Computed values

* Sn2CuO2Cl2 [C2/m, monoclinic]: r2SCAN+rVV10 formation energy per atom -1.19 eV/atom